Within r²SCAN+rVV10, MeNH2 adsorbed on Si(100)-(2×1), with one Cl on each dimer atom (coverage 0.85 per nm², intact) is found to have a shortest bond from adsorbate N to surface Si of 1.97 Å, a shortest hydrogen bond (N-H···Cl, from the adsorbate's H to the acceptor) of 2.46 Å, a largest change in C-N bond length on adsorption of 0.028 Å, a largest change in N-H bond length on adsorption of 0.011 Å and a largest change in C-H bond length on adsorption of -0.009 Å.